formula, space group, system, theory, result
NbRuCu, I4mm, -, SevenNet-l3i5 (machine-learned potential), volume 14.7 Å³ per atom
TaNb2N3, P-3m1, -, MS1, density of states within about 0.4 eV of the Fermi level 0.190 states/eV per atom
SnZrS3(010) slab, Pnma, 7.4 Å film, SG4, ionization potential 5.90 eV
In3Ga3PSb5, Cm, -, MACE-MPA-0 (machine-learned potential), formation energy -0.16 eV per atom
HfTi2Cr2N5, R3m, "Sn-for-Ti substitution (site 1 of 2), 1 in 8", PET-OMat-S (machine-learned potential), substitution energy 6.85 eV
FrAuSe(100) slab, Cmcm, 3.6 Å film, r2SCAN, ionization potential 3.91 eV
Sr3Au2Al7, C2/m, "Sn-for-Al substitution (7-fold site), 1 in 21", HSEsol, density of states within about 0.4 eV of the Fermi level 0.343 states/eV per atom
SrCaAuN, Cmcm, -, PET-OMAD-S+D3(BJ) (machine-learned potential), volume 19.9 Å³ per atom
YRh2B2C, -, "(100)-oriented slab, about 8 Å thick, with Ir for the outermost Rh", SG4, density of states within about 0.2 eV of the Fermi level 0.387 states/eV per atom
Rb2SrSnTe4, I-42m, -, HSE06, volume 40.2 Å³ per atom
Y2Pt3PdGa4, C222, -, r2SCAN, density of states within about 0.4 eV of the Fermi level 0.506 states/eV per atom
TaMoRh3Co3, P-6m2, "neutral antisite Mo on the Co sublattice, 24-atom cell, from the pure elements", PET-OMat-S (machine-learned potential), formation energy 0.71 eV
Ta3Nb4C2N5, P3m1, "S substituting for N (site 1 of 5), 20% S", r²SCAN+SOC, density of states within about 0.4 eV of the Fermi level 0.343 states/eV per atom
Sn2Ge2Si9C, Cm, -, r2SCAN, volume 20.4 Å³ per atom
BiSbSeTe2, Cm, -, r²SCAN+D3(BJ), mean spacing of the layers 10.21 Å
AlIn2GaN4, I-4, -, MACE-MPA-0 (machine-learned potential), shear modulus (Hill average) 67.54 GPa; Young's modulus (Hill average) 174.0 GPa; energy of mixing from In3GaN4 and Al3GaN4 in the I-42m structure 2.783 meV/atom; Poisson's ratio (Hill average) 0.288; Vickers hardness (empirical estimate) 10.20 GPa; longitudinal speed of sound in a polycrystal 6.164 km/s